According to r2SCAN, tetragonal LaPd2Ge2 (P4/nmm) has a mean Bader basin volume V_Bader of La of 21.6 Å³, a mean Bader basin volume V_Bader of Pd of 20.1 Å³ and a mean Bader basin volume V_Bader of Ge of 17.8 Å³.